α-cristobalite SiO2(101) surface with 4.9 single silanol groups/nm², reaction Mg-O-H* + ZnEt2 → Mg-O-ZnEt* + C2H6 (next cycle's ligand exchange; following O-H* + MgCp2 → O-Mg(C5H5)* + CpH and then O-Mg(C5H5)* + H2O → O-Mg(OH)* + CpH; the grafted Mg is bonded to two O and one OH of the surface), simulation box cross-sectional area: 1.63 nm2 / HSE06-D3(BJ)//r2SCAN+rVV10 (remark: the starting surface has a lower form) / calculated gap of the thin slab with its surface states (before the step): 6.67 eV / highest occupied level of the slab (before the step, relative to vacuum): -8.13 eV / lowest unoccupied level of the slab (before the step, relative to vacuum): -1.46 eV